Calculated properties

Crystal & Space group & Functional & Result \\
\hline
Mn₃Ta & Fm-3m & r2SCAN meta-GGA & shear modulus 66 GPa; Young's modulus 165 GPa \\
Bi₃LaTe₆ & P2₁/m & r2SCAN+rVV10 & energy of formation -0.6 eV per atom \\
NbCuSi & P4/nmm & r2SCAN meta-GGA & net moment 0.0 μB per atom \\
Al₂Se₃(2 0 1) surface & Cc & r2SCAN meta-GGA & surface energy 0.4 J/m² \\
ZnCrO₅P & C2/c & r2SCAN+U & largest atomic moment 2.35 μB; magnetisation 0.00 T; lead of parallel spins over the best other order -19 meV per magnetic atom \\
NiTi₂ & I4/mmm & r2SCAN+DMFT at 600 K with a fixed double counting, paramagnetic & paramagnet's gap by DMFT 0.0 eV; mass enhancement by DMFT 1.20; electronic heat capacity coefficient γ by DMFT, per formula unit 5.6 mJ/(mol K²); largest instantaneous local moment along one axis by DMFT 1.62 μB; paramagnet's largest lasting local moment along one axis by DMFT 0.10 μB \\
ZnK₂Te₂ & Ibam & r2SCAN+rVV10 & bulk modulus 21 GPa \\
Co₅Ti₄Mg & R-3m & r2SCAN meta-GGA & calculated band gap 0.0 eV \\